ordered RuGe0.5Si0.5(001) surface (P21), thickness t = 9.5 Å
functional: HSE03
remark: doubtful: the step to a band edge, which was taken from another method's bands, may not hold here
ionization potential: 4.8 eV

ordered GeS0.2Te0.8(010) surface (Cm), thickness t = 6.1 Å
functional: DFT (PBE)
ionization potential: 4.6 eV